When a free-standing (110) film of 6 cation layers cut from rutile (P42/mnm) TiO2 (2×1 cell, bare, doped with 1 Ca for Ti and 1 O vacancy per 38 Å² cell, dopants in the outermost cation layer) is calculated with r2SCAN+rVV10 (remark: not checked against measurements), the solution energy (taking up rock-salt CaO and giving off rutile TiO2) is 0.093 eV per Ca and the Δ(E$_{vac}$,near − E$_{vac}$,far) on doping (faces near to and far from the dopants) is -1.03 eV.